Simulation summary

compound, space group, case, theory, remark, result
amorphous In-Ga oxide (In:Ga = 2:1), -, "In atom (bonded to 6 O at 2.10 to 2.45 Å), defect-free, quenched sample 2", r2SCAN with semicore states, "such values missed their lab check, which had only other elements; a learned potential made the glass", nuclear quadrupole interaction constant C_Q(¹¹⁵In) -193 MHz
TiSi2 (titanium disilicide), Fddd, "Ta replacing Ti at a stacking fault with (001) fault plane, shift vector 1/4[110], axes chosen so that b is shortest, a intermediate and c longest", r2SCAN, -, Bader charge of Ta at the site nearest the fault plane 0.88 e; nearest-neighbor distance of Ta on the site nearest the fault plane 2.585 Å; Bader charge on Ta in the bulk-like region far from the fault 0.88 e; nearest-neighbor distance of Ta far from the fault 2.581 Å; relaxation volume at a bulk-like site far from the fault plane 1.0 Å^3
Fe (iron), Im-3m, "C_{i} diffusion, ferromagnetic phase, highest saddle-point configuration of the 3D diffusion pathway, 4 Fe in the first shell of C", RPBE, -, "lower C vibrational frequency ħω normal to the jump path in a rigid host lattice 82 meV; ħω of C (stiffer of two modes perpendicular to the path, fixed host) 82 meV"
monolayer SnTe in the SnS structure, -, "-2% strain in the AC direction, ZZ lattice constant fixed, relaxed from a polar geometry", PBEsol with spin-orbit coupling, not checked against measurements; it has no polar well, calculated E_gap 0.20 eV
pristine surface of amorphous InGaZnO4, -, "C atom (bonded to 3 H and N; one of 6 alike) of intact adsorbed In(NMe2)3, adsorption density 0.86 nm⁻²", HSE06 ΔSCF on r2SCAN+rVV10 geometries, "its lab check passed, but had no case like this; one small patch, and a learned potential made the glass", "C 1s core-level binding energy (CLBE, from the surface's pre-adsorption vacuum level, aligned to one measured peak) 291.47 eV"
amorphous indium gallium zinc oxide with an atomic ratio of In:Ga:Zn = 3:1:1, -, "Zn atom (neighbours O at 1.94, 2.01 and 2.05 Å; H at 1.64 Å; nearest metal In at 3.10 Å; 1.64 Å from the defect) at an O vacancy holding one H (charge -1; as H on metal; the missing O was bonded to 2 In and 2 Zn; nearest metals Ga at 1.6 Å, In at 1.6 Å, Zn at 2.1 Å, Ga at 3.2 Å and Zn at 3.4 Å)", r2SCAN, "not checked against measurements; a learned potential made the glass; it may ionize in a larger cell; metals trap two of the electrons, and in HSE06 such forms are almost never as stable as charge +1; without the cell's charged background, about 0.2 eV higher per unit of positive charge; with the core hole its sign may differ", "initial-state zinc 1s core-electron binding energy minus its mean value in the film without defects 0.17 eV; ΔE_B(Zn 1s, initial state) with respect to the same site in the defect-free cell 0.33 eV"
pseudomorphic Zn on Cu(100), -, 1 monolayer, r2SCAN+rVV10, -, Φ 4.53 eV; nearest-neighbour distance between first-layer atoms and substrate Cu atoms 2.59 Å; net Bader charge per atom of the first layer 0.06 e; absolute Hirshfeld spin moment per atom of the top layer 0.00 μ_B
atomic F adsorbed on Rh(111) precovered with 11.9 O per nm², -, 1.01 nm² cell, r2SCAN+rVV10//rev-vdW-DF2, the same calculation in rev-vdW-DF2 missed its lab check on clean surfaces; the slab's lower magnetic state isn't used, energy of adsorption (negative = exothermic) -3.12 eV; adsorption energy relative to that on the clean surface (positive = destabilized) 0.62 eV